Calculated properties

Task: estimate the r2SCAN+rVV10 result for the reaction AlMe2(OiPr) → AlMe(OiPr)* + Me* (AlMe2(OiPr) = isopropoxodimethylaluminium) at a full inhibitor layer of (dimethylamino)trimethylsilane (bound by SiMe3(NMe2) → SiC5H14N* + ½ H2; 1.9 per nm²), less one molecule per cell, on Ru (0001), bare (1.57 nm² surface unit cell) (remark: an unconfirmed saddle).
Answer: Bader charge of the reacting Ru atom at the transition state -0.04 e, Bader charge of the reacting Al atom at the transition state 2.18 e and Bader charge of the reacting C atom at the transition state -0.41 e